First-principles data

DFT (r2SCAN) gives Ag2AsPSe2 [P21/m] (1 + 1 superlattice) an average nearest-neighbor distance around P (CN = 4) of 2.336 Å and an average nearest-neighbor distance around As (CN = 4) of 2.494 Å.